Simulation summary

compound; case; functional; remark; result
bare α-Al2O3(0001); top Al atom (originally bonded to 3 O) carrying 1 acac (the surface has 1 H on its O atoms), 1.37 nm² cell; r2SCAN+rVV10; -; "QTAIM charge of the Al atom 2.59 e; sum of the Bader charges of the ligands -0.87 e; outward displacement of the Al atom 0.46 angstrom; shortest surface bond of the Al atom 1.71 angstrom; number of remaining Al–surface bonds 3"
non-crystalline Si3N4 with 4.3 surface NH2 and 4.3 surface NH per square nanometer; "reaction [C4H7O2]* + HfCl4 → Cl* + [C4H7O2]HfCl3 at a full inhibitor layer of butanoic acid (bound by nPrCOOH + NH2* → C4H7O2* + NH3; 4.3 per nm²), less one molecule per cell,, 1.16 nm² slab cell, gas phase at 10 Pa"; transition-state theory on rev-vdW-DF2//r2SCAN+rVV10; "not checked against measurements; an unconfirmed saddle; its edge-sharing tetrahedra may be unusually reactive; one patch of a glass that a learned potential made; the slab has a lower form; with estimated vibrations"; log10 of the rate constant from the adsorbed state in s⁻¹ at 250 °C -4.6
Hf0.5Zr0.5O2:(Y,Ta) in the polar Pca2₁ phase, on 3.12% and 3.12% of cation sites respectively; 0 GPa, Hf15Zr15YTaO64 quasirandom supercell, single configuration; DFT (LDA); -; "mean static relative permittivity at constant strain 23.0; static dielectric constant for E ∥ a (long axis), clamped cell 20.3; static dielectric tensor component ε_22 at constant strain 25.3; static dielectric constant parallel to the polarization axis c at constant strain 23.2"
ring-opening reaction of cyclo[CCHCHCHCH]* to adsorbed CHCHCHCCH over Cu(111); -; rev-vdW-DF2; -; "breaking C–C bond length in the transition state 2.17 angstrom; absolute value of the transition-state imaginary frequency, frozen slab 377 1/cm; Bader charge on the adsorbate in the transition state (net) -0.78 e; E_ZPE(TS) − E_ZPE(IS) -0.11 eV"
HCOOH(a) → HCO(a) + OH(a) on the rhodium (111) surface; -; harmonic transition-state theory on rev-vdW-DF2; this method missed its lab check on barriers; "log10 of the rate constant of the forward reaction in s⁻¹ at 200 °C 6.9; log10 of the rate constant of the forward reaction in s⁻¹ at 300 °C 7.8; log10 of the rate constant of the forward reaction in s⁻¹ at 400 °C 8.4; base-10 logarithm of the per-site reverse rate constant in s⁻¹ at 300 °C and unit coverages 7.5; log10 of the reactive uptake coefficient per gas-surface collision at T = 300 °C -2.4"
gas-phase dissociative ionization e⁻ + AlMeI2 → AlI2⁺ + CH3 + 2 e⁻; -; B2GP-PLYP-D3(BJ)//ωB97X-D3(BJ); not checked against measurements; 0 K thermochemical threshold energy 10.43 eV
CF3* dissociation to CF2* + F* at the (110) surface of molybdenum; -; harmonic transition-state theory on RPBE//rev-vdW-DF2; further bonds break past the saddle; "log10 of the rate constant of the forward reaction in s⁻¹ at 200 °C 12.5; log10 of the rate constant of the forward reaction in s⁻¹ at 300 °C 12.6; log10 of the rate constant of the forward reaction in s⁻¹ at 400 °C 12.7; base-10 logarithm of the per-site reverse rate constant in s⁻¹ at 300 °C and unit coverages 4.1"
amorphous SiO2 with 4.1 OH per nm²; "reaction O-H* + Hf(NMe2)4 → O-Hf(NMe2)3* + HNMe2 (Hf(NMe2)4 = tetrakis(dimethylamido)hafnium) at a full inhibitor layer of trimethoxy(propyl)silane (bound by Si(nPr)(OMe)3 + H* → SiC5H13O2* + CH4O; 2.8 per nm²), less one molecule per cell,, 1.45 nm² cell"; ωB97M-V//r2SCAN+rVV10; "not checked against measurements; one patch of a glass that a learned potential made; the slab has a lower form"; "transition-state energy relative to the separated reactants -0.84 eV; energy barrier with respect to the adsorbed state 0.14 eV; reaction energy from the separated reactants to the adsorbed products -2.18 eV; ΔE_r for non-interacting reactants going to non-interacting products -1.31 eV"
amorphous In-Ga-Zn-O (In:Ga:Zn = 3:1:2); "O atom (neighbours Ga at 1.84 Å (which has 4 O), Ga at 2.05 Å (5 O), Zn at 2.07 Å (5 O), In at 2.30 Å (4 O); 2.94 Å from the defect) at interstitial H (charge -1; as H on metal; nearest metals In at 1.7 Å, Ga at 2.9 Å, In at 3.0 Å, In at 3.4 Å and In at 3.4 Å)"; DFT (r2SCAN); "such values missed their lab check; a learned potential made the glass; usually not the lowest form at this charge"; "C_Q(¹⁷O) -3.21 MHz; EFG asymmetry parameter η 0.59"
AlMeCl2 adsorbed on Si(100)-(2×1), with one OH and one H on each dimer, and every OH on the same side of the row; undissociated, 0.85 molecules/nm²; rev-vdW-DF2//r2SCAN+rVV10; "not checked against measurements; counts from the monomer, though the vapour can be largely dimers"; E_ad (negative values indicate attraction to the surface) -1.68 eV
reaction Ni(CH2CHCH)(Cp)* → Ni(Cp)* + CH2CHCH* on Ni/Si-terminated NiSi(111); -; r2SCAN+rVV10//rev-vdW-DF2; the same calculation in rev-vdW-DF2 missed its lab check; activation energy (E_a) relative to the adsorbed reactant state 0.52 eV
bare, unpassivated (100) TiN; N atom (bonded to N) of intact adsorbed N2, surface coverage 0.86 nm⁻²; r2SCAN on r2SCAN+rVV10 geometries; -; "N Bader charge (ground state) 0.16 e; Bader charge on N in the core-hole state, including the charge of the hole -0.70 e; Bader electrons gained by the adsorbate upon core-hole creation (overestimates the charge transfer) 1.14"
Ga-doped 3C-SiC (F-43m) with 6.25% of the Si sites substituted (3.0×10²¹ cm⁻³); neutral dopants arranged periodically, fixed undoped r2SCAN cell, without spin-orbit interaction; TASK on r2SCAN geometries; the same calculation in HSE06 missed its lab check; calculated Δ(E_C − E_V) on doping for the host-like band edges 0.015 eV
an adlayer of atomic C on Ir(211); 1.09 nm² cell; rev-vdW-DF2; -; "adlayer formation energy per adsorbate at 0.9/nm², with gaseous CH4 and H2 as reference states 1.27 eV; adlayer formation energy per adsorbate at 3.7/nm², with gaseous CH4 and H2 as reference states 1.44 eV; adlayer formation energy per adsorbate at 5.5/nm², with gaseous CH4 and H2 as reference states 1.60 eV"
Mg in place of Al at the 180° domain wall on (21-30) in wurtzite AlN; an IDB* with a kink every 2½ cells, whose step moves those kinks, at +2% biaxial strain across the polar axis, charge -1, one defect per 82 Å² of wall; HSE06 on r2SCAN+rVV10 geometries; "not checked against measurements; uncorrected for its images' field, which can attract the wall"; "trapping energy of the defect at the domain wall, positive if attractive 0.099 eV; abs(E_domain 1 − E_domain 2) of the defect 0.000 eV"
gas-phase dissociative ionization e⁻ + WO(NMe2) → W(NMe2)⁺ + O + 2 e⁻; -; ωB97M-V//ωB97X-D3(BJ); not checked against measurements; 0 K thermochemical threshold energy 13.69 eV